{"formula": "3C-silicon carbide", "sg": "F-43m", "case": "W_Si defect, 3C polytype, charge +1, spin 1/2, about D2d symmetry, nucleus: Si with 4 C at 1.88 to 1.89 Å, 5.34 Å from the atom with the most spin, mean of 8 alike", "xc": "PBEsol on HSE06 geometries", "remark": "not a gapped ground state in this method", "spin density integrated over the atom's Voronoi cell [electrons]": 0.002}
{"formula": "amorphous In-Ga-Zn oxide (In:Ga:Zn = 3:2:1)", "case": "O atom (bonded to 2 In, 1 Ga and 1 Zn; 3.22 Å from the defect) at interstitial H (charge -1; as H on metal; nearest metals In at 1.8 Å, In at 2.2 Å, Zn at 2.8 Å, In at 3.2 Å and Ga at 3.4 Å)", "xc": "HSE06 on r2SCAN geometries", "remark": "such values missed their lab check; a learned potential made the glass; usually not the lowest form at this charge", "C_Q(¹⁷O) [MHz]": -2.48}
{"formula": "amorphous In-Ga-Zn-O (In:Ga:Zn = 1:4:1)", "case": "In atom (neighbours O at 2.12, 2.13, 2.18, 2.19, 2.25 and 2.43 Å; nearest metal Ga at 3.33 Å; 4.85 Å from the defect) at an O vacancy holding one H (charge 0; as H on metal; the missing O was bonded to 3 Ga and 1 Zn; nearest metals Ga at 1.7 Å, Ga at 1.9 Å, Ga at 2.5 Å, Zn at 2.7 Å and Ga at 3.6 Å)", "xc": "r²SCAN", "remark": "not checked against measurements; a learned potential made the glass; it may ionize in a larger cell; this method's Ga and In couplings were 30 to 70% too small in two measured radicals; the isotropic part lacks core polarization; this form is never the stable one in HSE06", "A_iso(¹¹⁵In) [MHz]": 257, "smallest-magnitude eigenvalue of the In-115 hyperfine matrix [MHz]": 253, "middle eigenvalue of the In-115 hyperfine matrix (ordered by magnitude) [MHz]": 253, "principal hyperfine parameter Aii of ¹¹⁵In (largest in magnitude) [MHz]": 265}
{"formula": "zincite (zinc oxide)", "case": "Ba_Zn defect, charge state 0, orientational average", "xc": "PBEsol (partly with r2SCAN force constants) + T-matrix and Boltzmann transport", "remark": "the same calculation in r2SCAN missed its lab check; may not be converged in the phonon mesh", "defect concentration giving ΔκL/κL,0 = −10% at 300 K [cm⁻³]": 4.8e+18, "defect concentration giving ΔκL/κL,0 = −50% at 300 K [cm⁻³]": 1.3e+20}
{"formula": "reaction Ti(C6H6)2(g) + 3 SiH2Cl2(g) → TiSi(s) + 2 C6H6(g) + 2 SiHCl3(g) + 2 H2(g)", "xc": "ωB97M-V with measured sublimation enthalpies and rev-vdW-DF2's formation energy of the solid", "remark": "this method missed its lab check", "ΔrH(298 K) [eV]": -2.61}
{"formula": "O_2Ge≡Si• center near the SiO2/Ge(001) interface", "case": "1.1 Å into the amorphous SiO2 from interface 2, total charge 0, reaction: Si• + NH3 → Si-NH2 + H", "xc": "r2SCAN+rVV10", "remark": "one path at one site in one model; the bonds that change differ from those named; the released atom ends up bonded, not free; the products have a lower arrangement; not checked against measurements", "final-state energy relative to the isolated neutral dangling bond and gas-phase NH3 [eV]": -0.48}
{"formula": "α-quartz SiO2", "sg": "P3221", "case": "Ge on Si's site next to Sn on Si's site, net spin 1 μB at charge -1 and 0 μB at charge -2", "xc": "r²SCAN", "remark": "the same atoms are lower as another defect; such values missed their lab check", "0 K emission peak width (FWHM) for capture of a VBM hole by the -2 charge state [eV]": 0.62}
{"formula": "amorphous In-Ga-Zn-O (In:Ga:Zn = 2:1:2)", "case": "Zn atom (bonded to 4 O at 1.93 to 2.03 Å) (the higher in coupling of 2 such), undefected host, quenched structure no. 6", "xc": "r2SCAN with semicore states", "remark": "such values missed their lab check; a learned potential made the glass", "⁶⁷Zn C_Q [MHz]": 19.2}
{"formula": "non-crystalline Ga2O3", "case": "O atom (bonded to 3 Ga; 1.86 Å from the defect) at interstitial H (charge -1; as a hydroxyl; nearest metals Ga at 2.5 Å, Ga at 2.5 Å, Ga at 2.7 Å, Ga at 2.9 Å and Ga at 3.1 Å)", "xc": "r²SCAN", "remark": "not checked against measurements; a learned potential made the glass; metals trap two of the electrons; without the cell's charged background, about 0.2 eV higher per unit of positive charge; with the core hole its sign may differ", "initial-state ΔBE(O 1s) vs. the O mean in the defect-free film [eV]": -0.38, "initial-state oxygen 1s core-electron binding energy minus that of the same atom without the defect [eV]": -0.20}
{"formula": "α-alumina", "case": "Si_Al-Si_Al associate, most stable geometry for each charge state", "xc": "r²SCAN", "remark": "not checked against measurements", "relaxation volume ΔV_rel of the -2 charge state, Fermi energy at the valence band edge [Å^3]": 21.4, "ΔV_rel (q = -2, EF = EC) [Å^3]": 5.5, "change in formation energy per unit tensile biaxial strain in the (001) plane for charge state -2 with the Fermi level at the valence band maximum [meV/%]": -749, "strain sensitivity of the charged-state formation energy at the VBM, q = -2, uniaxial tensile stress along [100], signed per unit tensile strain [meV/%]": -264}
{"formula": "amorphous InGaZnO4", "case": "reaction Ga-O + NH3 → Ga-NH2 + H-O of one molecule with one Ga-O bond, at one 2 Å bond picked for a low transition state, with the attacked Ga bonded to 5 O, and the leaving O to 2 Ga and 2 In at angles of 93°, 100° and 121° to the bond", "xc": "transition-state theory on r2SCAN+rVV10", "remark": "not checked against measurements; a learned potential made the glass; other bonds change too; may be several orders of magnitude too high; the search is unsure in glasses with a metal; rough, as the saddle's unstable mode wasn't resolved; the attacked bond doesn't fully break; no tunnelling or back reaction", "log10 of the rate in s⁻¹, normalized per bond, at the equilibrium gas loading for 1 bar and 25 °C": -5.3}
{"formula": "reaction between adsorbed Ir(acac)3 and one O adatom that leaves Ir(CH3C(O)CHC(CH2)O)(acac)2 and OH bound to Ir(100)", "case": "acac: acetylacetonate", "xc": "optB88-vdW//rev-vdW-DF2", "remark": "the same calculation in rev-vdW-DF2 missed its lab check; the barrier may be too low, as DFT didn't follow the whole path", "activation energy relative to the separately adsorbed reactants [eV]": 0.80}